DFT results

| Formula | System | Functional | Remark | Arrhenius activation energy for molecular desorption (250 °C) [eV] | log10(ν_des / s⁻¹) for desorption of the intact molecule at 250 °C | log10(k_des/s⁻¹) for molecular desorption at 150 °C | log10(k_des/s⁻¹) for molecular desorption at 250 °C | log10(k_des/s⁻¹) for molecular desorption at 350 °C |
|---|---|---|---|---|---|---|---|---|
| amorphous SiO2 with 4.1 OH per nm² | HfCl4 adsorbed on a full inhibitor layer of butanoic acid (bound by nPrCOOH + OH* → C4H7O2* + H2O; 3.4 per nm²), 1.45 nm² cell | transition-state theory on r2SCAN+rVV10 | not checked against measurements; one patch of a glass that a learned potential made; the slab has a lower form; with estimated vibrations | 1.66 | 18.0 | -1.8 | 2.0 | 4.6 |